Computed values

r²SCAN+rVV10 run on porous OSG (SiCOH) with CH3/Si = 2/3 (Si27C18O45H54 cell), reaction Si-O + H2S → Si-SH + H-O of one molecule with one Si-O bond, at one 1.63 Å bond picked for a low product, with the attacked Si bonded to 3 O and 1 C, and the leaving O to 2 Si at an angle of 151° to the bond, in the product (remark: the glass is a bond-switching model) finished: distance from the attacked Si to the leaving O = 4.33 Å, distance from the attacked Si to the molecule's S = 2.16 Å, distance from the molecule's S to the transferred H = 2.34 Å, distance from the leaving O to the transferred H = 0.97 Å